Compound & Symmetry & Case & Method & Minimum Se–Y interatomic distance in charge state -4 [angstrom] & Se dopant offset from the lattice site at q = -4 [angstrom] \\
\hline
rhombohedral yttrium oxyfluoride & R-3m & Se atom occupying an O lattice site (Se_O) & DD-RSH-CAM & 2.63 & 0.51 \\